First-principles data

amorphous HfO₂ with 6.7 OH/nm², reaction O-H* + Hf(MeCp)2Me2 → O-Hf(MeCp)Me2* + MeCpH (Hf(MeCp)2Me2 = dimethylbis(methylcyclopentadienyl)hafnium) at a full inhibitor layer of (dimethylamino)trimethylsilane (bound by SiMe3(NMe2) + H* → SiC3H9* + C2H7N; 2.5 per nm²), 1.19 nm² supercell, gas pressure 10 Pa | transition-state theory on rev-vdW-DF2//r2SCAN+rVV10 (remark: not checked against measurements; from a constrained structure, not a true saddle; one patch of a glass that a learned potential made; the final products' energy is unknown; with estimated vibrations) | base-10 logarithm of the per-site net rate in s⁻¹ at 150 °C, assuming no competing reactions -41.9 | base-10 logarithm of the per-site net rate in s⁻¹ at 250 °C, assuming no competing reactions -34.4 | base-10 logarithm of the per-site net rate in s⁻¹ at 350 °C, assuming no competing reactions -29.3
P21/c monoclinic phase of ZrO₂ with Mg dopants at 6.25% of cation sites and charge-neutralizing O vacancies at 3.12% of sites, zero external stress, random alloy modelled by one Zr₃₀Mg₂O₆₂ SQS | r2SCAN meta-GGA (remark: not checked against measurements) | mean optical dielectric constant 4.70
baddeleyite (ZrO₂), substitutional Mg on the Zr site (Mg_Zr), q = -2, defect density 1×10²⁰ cm⁻³, without phonon-carrier scattering, orientational average | PBEsol (partly with r2SCAN force constants) + T-matrix and Boltzmann transport (remark: the same calculation in r2SCAN missed its lab check on dopants that give free carriers; the host's anharmonic force constants fit less well than usual) | lattice thermal conductivity κL at 300 K in the mass-only approximation for defect scattering 10.4 W/(m·K)
TiO₂ (anatase) (101) surface, clean before treatment, with O loss of 1.7 atoms/nm² compensated by 2 Br per lost O, reaction O(surface) + 2 HBr(g) → 2 Br(surface) + H2O(g), cell area 1.16 nm² | HSE06//r2SCAN+rVV10 (remark: not checked against measurements) | mean reaction energy between zero coverage and this coverage -0.71 eV | mean energy of reaction for raising the coverage from 0.9 per nm² to this value -0.69 eV
C2 adsorbate on PtSi(011) with Si termination, indexed with axes b < a < c | rev-vdW-DF2 (remark: this method missed its lab check) | E_f (vs. CH₄(g), H₂(g)) 5.06 eV
hydroxylated MgO(111), with 13.1 bridging OH per nm², reaction OH* + MeSO3H → O3SMe* + H2O (surface group's replacement), 0.91 nm² cell | r2SCAN+rVV10 | ZPE contribution to the overall reaction energy, with reactants and products both at infinite separation -0.09 eV
substitutional Ga at the Al site 4.9 Å below the Al/Sc-terminated Al₃Sc(111) surface | rev-vdW-DF2 | height h of Ga above the top atoms of the bare surface -4.92 Å | displacement Δr of Ga from its nominal lattice site 0.00 Å | shortest Ga–Sc distance 2.84 Å | shortest Ga–Al distance 2.90 Å | q_Bader(Ga) -0.96 e | maximum displacement of the host atoms 0.03 Å
La1 Os4 Sb12 [Im3̄, no. 204], structure optimized with r2SCAN | r2SCAN meta-GGA | ρ₀ × λ, isotropic constant electron mean free path 35.9 ×10⁻¹⁶ Ω m²
tetragonal (P42/nmc) HfO2 with Si on 3.12% of the cation sites and Sn on 3.12% of the cation sites, stress-free, one quasi-random Hf30SiSnO64 cell | HSE06 hybrid DFT (remark: not checked against measurements; the tetragonal cell is distorted, and is tetragonal only on average) | pseudocubic lattice parameter, shortest axis 5.056 Å | intermediate pseudocubic lattice parameter 5.071 Å | longest pseudocubic lattice constant 5.208 Å
gaseous Si(SiH3)Cl2, name: dichloro(silyl)silicon | binary-encounter-Bethe (BEB) theory on Hartree-Fock orbitals with an ωB97M-V threshold (remark: not checked against measurements) | total EI cross section (70 eV) 13.4 Å² | total EI cross section (100 eV) 12.6 Å² | total EI cross section (200 eV) 9.51 Å² | total EI cross section (500 eV) 5.34 Å² | total EI cross section (1000 eV) 3.18 Å²
an isolated pair of neutral Ni and Sb atoms, lowest electronic state found, spin-unrestricted | scalar-relativistic r2SCAN | difference between the numbers of majority- and minority-spin electrons at 0.7 Å 1 | difference between the numbers of majority- and minority-spin electrons at 0.8 Å 1 | difference between the numbers of majority- and minority-spin electrons at 0.9 Å 1 | difference between the numbers of majority- and minority-spin electrons at 1 Å 1 | difference between the numbers of majority- and minority-spin electrons at 1.1 Å 1 | difference between the numbers of majority- and minority-spin electrons at 1.2 Å 3
an intermediate of the gas-phase ligand exchange CuI + AlCl3 → CuCl + AlCl2I, singlet, with both the old and the new bonds | ωB97X-D3(BJ) | scissile Cu–I bond distance 2.45 Å | Mayer bond order of the Cu–I bond broken in the reaction 0.75 | scissile Al–Cl bond distance 2.25 Å | Mayer bond order of the Al–Cl bond broken in the reaction 0.73 | d(Cu–Cl) for the bond formed by the reaction 2.23 Å | copper-chlorine bond order from Mayer analysis for the bond that the reaction forms 0.57
the reaction C2H6* → C2H5* + H* on Si-terminated CoSi2(111) | RPBE//rev-vdW-DF2 | transition-state energy relative to the gas-phase reactant 1.59 eV
amorphous InGaZnO4 of low density (4.75 g/cm³), O atom (neighbours Ga at 1.83 Å (which has 3 O), In at 2.12 Å (5 O), In at 2.14 Å (6 O); 2.92 Å from the defect) at an O vacancy holding one H (charge 0; as H on metal; the missing O was bonded to 2 Ga and 1 Zn; nearest metals Zn at 1.7 Å, Ga at 1.7 Å, Ga at 2.7 Å, Ga at 3.6 Å and In at 3.8 Å) | HSE06 on r2SCAN geometries (remark: a learned potential made the glass; it may ionize in a larger cell; this form is never the stable one in HSE06) | site-projected s spin magnetisation (PAW sphere) 0.008 electrons | l = 1 projected spin population in the atom's PAW augmentation sphere 0.037 electrons
O vacancy holding one H in amorphous In-Ga oxide (In:Ga = 1:5), charge: -1, H–Ga bond: 1.54 Å, nearest O to H: 2.59 Å | r2SCAN meta-GGA (remark: a learned potential made the glass; this method's wavenumbers just missed their lab check) | highest harmonic wavenumber of H 1997 cm^-1 | net Bader charge of H -0.42 e
(0001) surface of β-Si₃N₄ with NH₂ and NH coverages of 6.0 and 6.0 nm⁻², C atom (in CH5GaN; bonded to 3 H and Ga) of the adsorbed product of the step N-GaMe2* + NH3 → N-GaMe(NH2)* + CH4 (earlier: GaMe3 binds at N-H and loses Me as CH4), surface coverage 0.67 nm⁻² | PBEsol ΔSCF on r2SCAN+rVV10 geometries (remark: its lab check passed, but had no case like this; the product may have lower forms) | C 1s core ionization energy (relative to the vacuum level of the surface with no adsorbate, calibrated using one experimental peak) 287.96 eV
gaseous Ni(CO)2(N2), name: dicarbonyl(dinitrogen)nickel | binary-encounter-Bethe (BEB) theory on Hartree-Fock orbitals with an ωB97M-V threshold (remark: not checked against measurements; its ionization threshold is unsure; Hartree-Fock's electronic state may differ from DFT's) | Maxwellian electron-impact ionization rate coefficient at Te = 2 eV 2.2e-16 m³/s | Maxwellian electron-impact ionization rate coefficient at Te = 3 eV 1.5e-15 m³/s | Maxwellian electron-impact ionization rate coefficient at Te = 5 eV 9.3e-15 m³/s | Maxwellian electron-impact ionization rate coefficient at Te = 10 eV 5.4e-14 m³/s
amorphous In-Ga-Zn-O (In:Ga:Zn = 4:2:3), O atom (bonded to 3 In and 1 Zn; 2.95 Å from the defect) at interstitial H (charge -1; as H on metal; nearest metals In at 1.8 Å, Zn at 2.3 Å, In at 2.8 Å, Zn at 3.0 Å and Zn at 3.1 Å) | HSE06 on r2SCAN geometries (remark: such values missed their lab check; a learned potential made the glass; usually not the lowest form at this charge) | ¹⁷O C_Q -2.49 MHz
hydrogenated amorphous carbon (a-C:H) with 36% H (modelled as C96H54), one Ne atom | transition-state theory on PBE0-D3(BJ) on r2SCAN+rVV10 geometries (remark: not checked against measurements; the glass is a bond-switching model; uncertain by an order of magnitude or more; a real film may be far more permeable) | log10 permeability in mol/(m s Pa) at 25 °C (dilute-gas limit, median of 5 cells) -28.9 | log10 permeability in mol/(m s Pa) at 200 °C (dilute-gas limit, median of 5 cells) -23.2 | log10 permeability in mol/(m s Pa) at 400 °C (dilute-gas limit, median of 5 cells) -20.4
gas-phase reaction SiH3OCH(CH3)2 → CH3C(CH3)O + SiH4 | optB88-vdW//PBE0-D3(BJ) (remark: the same calculation in ωB97M-V missed its lab check on main-group barriers) | activation enthalpy at 298 K (one step) 258.6 kJ/mol
elementary step Rh(CH₂CHCH)(CO)₂* + * → Rh(CO)₂* + CH₂CHCH* on Rh(111) | harmonic transition-state theory on optB88-vdW//rev-vdW-DF2 (remark: the same calculation in rev-vdW-DF2 missed its lab check on barriers; DFT didn't follow the whole path) | log10 of the rate constant of the forward reaction in s⁻¹ at 200 °C 6.9 | log10 of the rate constant of the forward reaction in s⁻¹ at 300 °C 8.1 | log10 of the rate constant of the forward reaction in s⁻¹ at 400 °C 8.9 | base-10 logarithm of the per-site reverse rate constant in s⁻¹ at 300 °C and unit coverages 9.1
gaseous BCl3(SMe2), name: trichloro(dimethyl sulfide)boron | ωB97M-V//ωB97X-D3(BJ) | ΔE for relaxation of the cation from the neutral geometry to a weakly bound fragment complex -1.39 eV
hydroxylated wz-ZnO(0001) (5.6 μ-OH nm⁻²), surface Zn atom (bonded to 4 O; 1.3 Å below the adsorbate-free surface's top heavy atom; one of 4 alike) beside reacted InMe3 (split into C2H6In (on O) and CH3 (on Zn)), surface coverage 0.92 nm⁻² | r2SCAN on r2SCAN+rVV10 geometries (remark: the slab has an unscreened polarization field; other products may be lower) | Bader atomic charge q(Zn) in the electronic ground state 1.29 e | Bader charge on Zn in the core-hole state, including the charge of the hole 1.86 e | spread of the Zn 2p3/2 initial-state shifts across like atoms (highest minus lowest) 0.10 eV
In₂O₃ with an amorphous structure, O atom (bonded to 4 In; 3.93 Å from the defect) at interstitial H (charge -1; as a hydroxyl; nearest metals In at 2.6 Å, In at 2.7 Å, In at 2.8 Å, In at 2.9 Å and In at 3.0 Å) | r2SCAN meta-GGA (remark: not checked against measurements; a learned potential made the glass; metals trap two of the electrons, and in HSE06 such forms are almost never as stable as charge +1; includes a lasting rearrangement of the glass; without the cell's charged background, about 0.2 eV higher per unit of positive charge; with the core hole its sign may differ) | O 1s binding energy shift in the initial-state approximation, relative to the O mean in the pristine film -0.09 eV | O 1s binding energy shift without final-state effects, relative to the same atom in the absence of the defect 0.09 eV
Ta2C [P-3m1], Ni migration by the interstitial mechanism | HSE06 on r2SCAN geometries (remark: not checked against measurements; a hybrid on so coarse a k-mesh is unreliable in a metal) | Em in the (001) plane 2.78 eV
electron-attachment-induced OH loss from gas-phase Rh(OH)₃ giving Rh(OH)₂⁻ | ωB97M-V//ωB97X-D3(BJ) (remark: not checked against measurements) | 0 K thermochemical threshold energy 0.60 eV
amorphous In-Ga-Zn-O (In:Ga:Zn = 1:2:1), Zn atom (neighbours O at 1.94, 2.01, 2.05 and 2.06 Å; nearest metal Zn at 2.99 Å), non-defective cell, melt-quench realization 2 | r2SCAN meta-GGA (remark: not checked against measurements; a learned potential made the glass) | Zn 1s binding energy shift in the initial-state approximation, relative to the Zn mean in the pristine film 0.25 eV
MeOH adsorbed on hydroxylated hexagonal La2O3(0001), with 10.0 OH per nm², non-dissociative adsorption, θ = 0.83 nm⁻² | r2SCAN+rVV10 (remark: not checked against measurements; one of several forms of this termination; the surface is metastable, as it has a lower form; a bond of the surface opens) | adsorption energy (negative if bound) -1.09 eV
intact O₂ molecule in the interstitial space of amorphous In–Ga–Zn oxide (In/Ga/Zn = 2/1/2), at a void-edge site hosting molecular O₂ (S = 1) at q = 0, neither O coordinated to a metal | HSE06 (relaxed in HSE06) (remark: a learned potential made the glass; not checked against measurements, and a related check on crystals missed; one site in one model) | defect correlation energy U_eff 0.45 eV
cyclo[C(CH2CH3)CH2CHCHCHCH] adsorbed on Ru(10-11) | rev-vdW-DF2 (remark: this method missed its lab check) | E_f (vs. CH₄(g), H₂(g)) 4.80 eV
C₂H₆ on the 2×1 Si(100) surface, each dimer half OH- and half H-terminated, with the OH ends all on one side of the row, non-dissociative adsorption, θ = 0.85 nm⁻² | r2SCAN+rVV10 | closest nonbonded contact between adsorbate C and surface H 2.40 Å | largest change in C-H bond length on adsorption 0.003 Å | largest change in C-C bond length on adsorption 0.000 Å
amorphous In-Zn mixed oxide with a molar In-to-Zn ratio of 1:3, O atom (bonded to 3 In and 1 Zn; 3.20 Å from the defect) at interstitial H (charge +1; as a hydroxyl; nearest metals Zn at 2.3 Å, Zn at 2.3 Å, Zn at 2.5 Å, Zn at 2.5 Å and In at 2.6 Å) | LAK on r2SCAN geometries (remark: such values missed their lab check; a learned potential made the glass) | ¹⁷O C_Q -1.57 MHz